DFT results

trimagnesium dinitride(10-10) surface (P6₃/mmc), d_slab = 6.0 Å
functional: vdW-DF-cx
calculated lowest direct bandgap: 0.455 eV
experimental value: bulk Mg3N2 (anti-bixbyite, Ia-3): band gap = 2.8 eV

RbNaHg₂Br₆(11-20) surface (R-3), d_slab = 14.2 Å
functional: HSE12s+SOC
remark: doubtful: the cells may differ in a second way, such as a distortion that only some of them made, so their differences needn't come from the stated change
calculated lowest direct bandgap: 3.618 eV

KNOF₂(1 0 0) surface (Pnma), d_slab = 6.9 Å
functional: HSE
calculated lowest direct bandgap: 5.183 eV

KSnH (Ama2), (100) surface, 9.3 Å film
functional: sX-LDA
calculated lowest direct bandgap: 0.425 eV

SnBiSe3 (P21/m), (010) surface, 8.1 Å film
functional: HSE
calculated lowest direct bandgap: 1.654 eV

SiGeO₄ (Cmmm)
functional: r2SCAN+rVV10
calculated lowest direct bandgap: 3.834 eV

Sr4CaTe5 (I4/mmm), (110) surface, 6.6 Å film
functional: HSE
calculated lowest direct bandgap: 2.857 eV

In₃GaAsSb₃(11-20) surface (R3m), d_slab = 4.5 Å
functional: r2SCAN+D3(BJ)
calculated lowest direct bandgap: 1.651 eV

GaAlNP (Pmc21), (110) surface, 12.1 Å film
functional: GGA-PBEsol
calculated lowest direct bandgap: 1.193 eV

KScSeTe(11-20) surface (R3m), d_slab = 8.2 Å
functional: AM05
calculated lowest direct bandgap: 1.516 eV

GaAlNAs (P2221), (110) surface, 10.7 Å film
functional: HSEsol
calculated lowest direct bandgap: 0.942 eV

Li₂Ba₂SbBi(11-20) surface (P-6m2), d_slab = 7.4 Å
functional: HSE
calculated lowest direct bandgap: 0.622 eV